Computed values

crystal	symmetry	case	method	remark	result
methyl-terminated amorphous SiO2 with residual OH (2.8 Si-CH3 and 1.4 OH per nm²), a model of SiOCH	-	reaction O-H* + HfI4 → O-HfI3* + HI, supercell area of 1.45 nm²	HSE06-D3(BJ)//r²SCAN+rVV10	r2SCAN+rVV10 missed its lab check on barriers; one patch of a glass that a learned potential made; the slab may have a lower form	activation barrier from the adsorbed state 0.63 eV; transition-state energy relative to the separated reactants -0.64 eV
H-terminated Si(111) (initially one H per surface Si) with 5.2 H atoms per nm² replaced by Cl	-	recoil ejection of SiCl from the surface, individual trajectory after a 8.998 eV surface-normal kick toward the vacuum on SiCl as a whole, linked to the slab by 3 Si–Si bonds, its Si located 2.07 Å below the uppermost atom, 1.15 nm² cell at 0 K	r²SCAN molecular dynamics	-	PE gain (t = 9.94 fs) 0.86 eV; PE gain (t = 20.82 fs) 2.65 eV; PE gain (t = 35.24 fs) 4.70 eV; PE gain (t = 50.64 fs) 5.97 eV; PE gain (t = 72.64 fs) 6.80 eV; PE gain (t = 99.04 fs) 7.48 eV
the reaction cyclo[C(CHCH3)CHCHCHCH]* → cyclo[C(CHCH2)CHCHCHCH]* + H* on Ni(111)	-	-	RPBE//rev-vdW-DF2	-	activation energy from the adsorbed reactant 0.76 eV; Ea,app (from the gas-phase reactant) -0.10 eV
non-crystalline InGaZnO4	-	O atom (bonded to 1 In, 1 Ga and 1 Zn; 3.69 Å from the defect) at interstitial H (charge +1; as a hydroxyl; nearest metals Zn at 2.2 Å, Ga at 2.3 Å, In at 2.4 Å, In at 2.6 Å and Zn at 2.7 Å)	LAK on r²SCAN geometries	such values missed their lab check; a learned potential made the glass	¹⁷O quadrupolar coupling constant C_Q 5.63 MHz
α-AlF3	#167	antimony dopant on an aluminum site	HSE06	-	dNN(Sb–F) at q = -2 2.02 angstrom; Sb off-site displacement, q = -2 0.91 angstrom; dNN(Sb–F) at q = -3 2.04 angstrom; Sb off-site displacement, q = -3 1.23 angstrom
fcc Ir(100) with a single Al adatom per supercell	-	in-plane cell area 118 Å²	r2SCAN	not checked against measurements	k∥-conserving fraction of electron reflection 0.80; fraction of electrons reflected into a different band 0.23
interstitial O at the asymmetric 77° grain boundary (9 -5 -4 -3)/(-3 8 -5 -7) in hcp Ru	-	site ranked 85 of 116 from the most stable by a learned potential, 1.09 solute atoms per nm²	RPBE	not checked against measurements; may depend on the cell's size	segregation energy vs. lowest-energy bulk site in Ru (E_seg < 0: bound) -0.39 eV
amorphous HfO2 with 6.7 OH per nm²	-	reaction O-H* + Ru(tmm)(CO)3 → O-Ru(CO)3(tmm·H)* (Ru(tmm)(CO)3 = tricarbonyl(trimethylenemethane)ruthenium) at a full inhibitor layer of acetic acid (bound by AcOH + OH* → C2H3O2* + H2O; 6.7 per nm²), less one molecule per cell,, 1.19 nm² cell, gas at 10 Pa	transition-state theory on rev-vdW-DF2//r²SCAN+rVV10	not checked against measurements; a surface atom is drawn up, over an unknown barrier; an unconfirmed saddle; one patch of a glass that a learned potential made; with estimated vibrations	log10 of the surface reaction rate constant relative to the adsorbed state, k in s⁻¹, T = 250 °C -3.0